Simulation summary

Q: What does DD-PBE0 give for C2 Hg1 N2 S2 in C2/m?
A: The calculated bandgap is 4.4 eV.

In experiments on unstrained B2 V3 (P4/mbm), the band gap is 0 eV (metallic, no gap).
Task: estimate the M06-SX result for B2 V3 in P4/mbm (+1.6% equibiaxial strain in (001)).
Answer: calculated bandgap 0.0 eV

Task: estimate the MS-B86bl result for ZnCdTeSe in P4/mmm.
Answer: calculated bandgap 0.0 eV

Q: What does DFT-LDA give for ordered InP0.5Sb0.5 in P-4m2 (remark: without LO-TO splitting)?
A: The highest optical phonon frequency at Γ is 215 1/cm.

Task: estimate the BLYP result for NiCu6Zn in P4/mmm.
Answer: calculated bandgap 0.0 eV

Task: estimate the HSEsol result for ordered Hg0.75Zn0.25S in Amm2 (Imm2 atomic arrangement).
Answer: calculated bandgap 0.8 eV

Task: estimate the r²SCAN+rVV10 result for Cu1 S3 Sn1 in P2_1/m.
Answer: volume 22 Å³/atom

Task: estimate the r²SCAN+rVV10 result for C1 Se2 in Pnma.
Answer: hole effective mass mh* harmonically averaged over directions 1.597 m0

Q: What does PET-OMat-S+D3(BJ) (machine-learned potential) give for Cu3 S1 Se3 V1 in R3m?
A: The Voigt–Reuss–Hill shear modulus is 23.80 GPa, the polycrystalline Young's modulus (Hill) is 60.62 GPa, the elastic stiffness constant C11 is 77.80 GPa, the elastic stiffness constant C12 is 29.13 GPa, the elastic stiffness constant C13 is 30.71 GPa and the elastic stiffness constant C33 is 65.76 GPa.

Task: estimate the SevenNet-l3i5 (machine-learned potential) result for LiIn2F6 in P321.
Answer: heat of formation -2.5 eV atom⁻¹

Q: What does SCAN give for Y4In3GaO12 in P-1 (remark: doubtful: it includes the strain energy of another functional's geometry)?
A: The heat of formation is -2.9 eV atom⁻¹.

Q: What does DFT-LDA give for Si6CSn4Ge in P1 (-0.5% biaxial strain in the (010) plane)?
A: The volume is 21 Å³/atom.

Q: What does r2SCAN meta-GGA give for Ir3 Te4 in R-3m (-1.6% equibiaxial strain in (11-20))?
A: The volume is 23 Å³/atom.

Task: estimate the r²SCAN+rVV10 result for Ti1 V2 W1 in Immm.
Answer: volume 15 Å³/atom

Task: estimate the SevenNet-l3i5 (machine-learned potential) result for As2 Cd1 Sn1 in Ama2.
Answer: energy relative to the I-42d ordering 24.84 meV/atom

Task: estimate the MACE-MPA-0 (machine-learned potential) result for CuZn2P2O8 in P-1.
Answer: bulk modulus B0 78 GPa

Q: What does BEEF-vdW give for C4 Ta1 V2 W1 in C2/m (same cell size and shape as ZrWV2C4)?
A: The calculated bandgap is 0.0 eV.

Task: estimate the MACE-MPA-0 (machine-learned potential) result for B2 C1 Zr1 in R-3m.
Answer: Voigt–Reuss–Hill shear modulus 83.52 GPa, polycrystalline Young's modulus (Hill) 222.4 GPa, elastic stiffness constant C11 504.1 GPa, elastic stiffness constant C12 201.2 GPa, elastic stiffness constant C13 97.25 GPa and elastic stiffness constant C33 289.7 GPa

Task: estimate the DFT (PBEsol) result for Zr2PbP in P63/mmc (-1.5% biaxial strain in the (10-10) plane) (remark: doubtful: the average over energy may be far from the value at the Fermi level itself, and can even change the other way).
Answer: electronic DOS in a window of about ±0.2 eV centered on the Fermi energy 0.682 states/eV per atom

Q: What does DFT (PBEsol) give for As1 Ga6 P2 Sb3 in P3m1 (-1% equibiaxial strain in (0001))?
A: The volume is 24 Å³/atom.

Q: What does DFT-LDA give for C2H10BN in P2_1/c?
A: The calculated bandgap is 6.6 eV.

Task: estimate the r2SCAN meta-GGA result for Hf1 Mo1 Si4 Ti4 in P4/m.
Answer: unit cell dimension a 6.707 Å, c-axis lattice parameter 3.412 Å, D_calc 6.255 g/cm^3 and mean distance to the closest neighbouring atom 2.507 Å

Q: What does DFT (PBEsol) give for Bi1 La1 Na2 S4 in P-1 (uniaxial strain ε = -3% along [001])?
A: The hole effective mass mh* harmonically averaged over directions is 1.018 m0, the elastic strain energy is 4.623 meV/atom and the uniaxial normal stress (compression negative) is -2.043 GPa.

Task: estimate the r²SCAN+rVV10 result for Hf1 Se2 Te2 V1 in P3m1 (pressurized to 1.5 GPa).
Answer: electronic DOS in a window of about ±0.2 eV centered on the Fermi energy 0.494 states/eV per atom, spin polarization near the Fermi level 67.16 % and largest on-site spin moment 1.607 Bohr magnetons